[r2SCAN+rVV10] rhombohedral ordered MoSTe0.5Se0.5 (space group R3m, No. 160), superlattice with 1/1 periodicity: C33 = 47.66 GPa, C44 = 15.08 GPa, Hill-averaged Poisson ratio = 0.229
[DFT (LDA)] 3R-MoSSe (space group R3m, No. 160): C33 = 54.95 GPa, C44 = 20.55 GPa, Hill-averaged Poisson ratio = 0.223
[DFT (PBE)] TaMoW6 (space group R-3m), 1 + 1 superlattice: C33 = 464.2 GPa, C44 = 147.9 GPa, Hill-averaged Poisson ratio = 0.288, polycrystalline longitudinal elastic wave velocity v_l = 5.191 km s⁻¹, speed of sound (shear waves, polycrystal) = 2.833 km s⁻¹, θ_D from the mean sound velocity = 371.0 K